DFT results

compound	symmetry	case	theory	remark	²⁹Si Fermi contact term [MHz]	anisotropic ²⁹Si hyperfine constant b (A∥ = a + 2b) [MHz]
4H-SiC	P63mc	Mg on Si's site next to interstitial F, 4H polytype, charge +1, spin 1, on the quasi-cubic site of Si, about Cs symmetry, nucleus: Si with 4 C at 1.85 to 1.89 Å, 1.85 Å from the atom with the most spin, mean of 2 alike, the higher in isotropic coupling's size of 2 such	PBEsol on HSE06 geometries	the isotropic part lacks core polarization	9.00	-0.33
diamond cubic Si	Fd-3m	Ag on Si's site, charge +1, spin 1, about Cs symmetry, nucleus: Si with 4 Si at 2.35 to 2.36 Å, 3.75 Å from the atom with the most spin, mean of 2 alike	PBEsol on HSE06 geometries	the ground state is unsure; the isotropic part lacks core polarization	-9.19	-2.27